First-principles data

At the PBEsol level, CsPOBrCl₃ [P1] (remark: doubtful) shows a hole mass (harmonic mean over directions) of 3.831 m_e.

According to r2SCAN+D3(BJ), CsKGaInCl6 [R3] has a hole mass (harmonic mean over directions) of 0.988 m_e.

According to rVV10, MgSn₃O₄ [Amm2] has a hole mass (harmonic mean over directions) of 0.978 m_e, a shear modulus (Hill average) of 20.22 GPa, a Young's modulus (Hill average) of 50.59 GPa and a Poisson's ratio (Hill average) of 0.251.

At the HSE06 level, Lu₃AcO₆ [Cm] shows a hole mass (harmonic mean over directions) of 1.150 m_e, a shear modulus (Hill average) of 45.93 GPa, a Young's modulus (Hill average) of 124.3 GPa, a highest zone-centre vibration of the computed cell of 613.9 cm⁻¹, an energy of mixing from Ac2O3 and Lu2O3 in the P-3m1 structure of 38.80 meV/atom and a Poisson's ratio (Hill average) of 0.353.

According to mBJ, MgSn2GeO4 [I4mm] (remark: doubtful) has a hole mass (harmonic mean over directions) of 2.961 m_e.

At the PBEsol level, ScSi₂TaO₈ [I4̄] shows a hole mass (harmonic mean over directions) of 1.431 m_e, a shear modulus (Hill average) of 109.1 GPa, a Young's modulus (Hill average) of 284.6 GPa, an elastic constant C11 of 467.7 GPa and an elastic constant C12 of 192.5 GPa.

At the rev-vdW-DF2 level, BaCaZnSe3 [Cmcm] shows a hole mass (harmonic mean over directions) of 0.447 m_e.

According to r2SCAN, GaPbTlCl₆ [P3] has a hole mass (harmonic mean over directions) of 2.091 m_e.

At the mBJ level, TlNa₂PO₄ [I4̄2m] (remark: doubtful) shows a hole mass (harmonic mean over directions) of 1.051 m_e.

At the PBEsol level, ScZn3GaO6 [R3m] shows a hole mass (harmonic mean over directions) of 1.040 m_e, a shear modulus (Hill average) of 54.88 GPa, a Young's modulus (Hill average) of 148.2 GPa, an elastic constant C11 of 247.9 GPa and an elastic constant C12 of 136.7 GPa.

At the r2SCAN level, IrLiRb₂Cl₆ [I4/m] (remark: doubtful) shows a hole mass (harmonic mean over directions) of 2.139 m_e, a shear modulus (Hill average) of 13.77 GPa, a Young's modulus (Hill average) of 35.46 GPa, an elastic constant C11 of 48.40 GPa and an elastic constant C12 of 14.04 GPa.

At the r2SCAN level, SnBi₁₂O₂₀ [I23] shows a hole mass (harmonic mean over directions) of 0.913 m_e.

At the r2SCAN level, BaNa₄Sb₂ [R3̄m] shows a hole mass (harmonic mean over directions) of 0.563 m_e.

At the GAM level, PbSnMo₂O₈ [P2₁] shows a hole mass (harmonic mean over directions) of 2.602 m_e and an energy of mixing from MoSnO4 and MoPbO4 in the P213 structure of -1.161 meV/atom.

According to r2SCAN, Zn₂ScSbSO₅ [P1] has a hole mass (harmonic mean over directions) of 1.317 m_e, a highest zone-centre vibration of the computed cell of 665.8 cm⁻¹ and an energy of mixing from ScZn2SbO6 and ScZn2SbS6 in the R3 structure of 60.74 meV/atom.

At the r2SCAN+SOC level, barium zirconium sulfide [C2/m] (remark: doubtful) shows a hole mass (harmonic mean over directions) of 0.451 m_e.